First-principles data

TiZrHf₂S₄Se₄ [C2/m] was studied in r2SCAN+D3(BJ)-ATM, where its ΔEf equals -1.6 eV/atom.
InAl2NAs2 [Cm] (at 12 GPa) was studied in r2SCAN-L, where its volume per atom equals 17 A^3/atom.
Within DFT-LDA, BiIn₂Se [R3̄m] is found to have an average DOS within approximately ±0.2 eV of the Fermi level of 0.392 states/eV per atom, an average Fermi velocity of 9.087 10⁵ m/s, a Hill-averaged shear modulus GH of 20.16 GPa, an E_Hill of 54.20 GPa, an elastic stiffness constant C11 of 83.34 GPa and an elastic stiffness constant C12 of 42.25 GPa.
Within GGA-PBEsol, Zn₃CdSe₃Te [P3m1] (remark: doubtful) is found to have a lattice thermal conductivity κL along c at 300 K of 5.530 W m⁻¹ K⁻¹.
ZnSrAsH [P3m1] was studied in GGA-PBEsol (remark: without LO-TO splitting), where its top zone-centre optical mode equals 1188 1/cm.
Ga₂AlPd₂Y [P3̄m1] was studied in GGA-PBEsol (remark: without LO-TO splitting), where its top zone-centre optical mode equals 274 1/cm.
Mo₂VZr₂ [R3̄m] was studied in HSE (remark: without LO-TO splitting), where its top zone-centre optical mode equals 231 1/cm.
Within r2SCAN+D3(BJ), Hf2Te3Se [Cm] is found to have an average DOS within approximately ±0.4 eV of the Fermi level of 0.162 states/eV per atom and a ΔH_mix relative to HfSe₂ (P3̄m1) and HfTe₂ (P3̄m1) of 7.497 meV atom⁻¹.
tetragonal strontium hafnium oxide [I4/mcm] (+4.5% equibiaxial strain in (100), other strain components zero) was studied in HSE06+BSE, where its index of refraction at 589 nm (excitons included) equals 2.150.
MgCO₃ (magnesium carbonate) [P321] (under uniaxial strain of +2% in the [0001] direction) was studied in B1WC, where its calculated energy band gap equals 6.5 eV.
Within MS-B86bl, ordered Ge₀.₂₅Si₀.₇₅ [Cc] (under uniaxial strain of +1.5% in the [100] direction) is found to have an average DOS within approximately ±0.2 eV of the Fermi level of 0.043 states/eV per atom.
Within r²SCAN, CrTa₃ [P4/mmm] (under biaxial strain of +2% in the (100) plane) (remark: without LO-TO splitting) is found to have a top zone-centre optical mode of 252 1/cm.